First-principles data

Crystal & Case & Theory & ∫(ρ↑ − ρ↓) dV over the atom's Voronoi cell [electrons] \\
\hline
Si & interstitial Co atom, charge +1, spin 1, about Td symmetry, nucleus: Si with 4 Si at 2.35 to 2.36 Å, 4.78 Å from the atom with the most spin, mean of 4 alike & r²SCAN on HSE06 geometries & -0.002 \\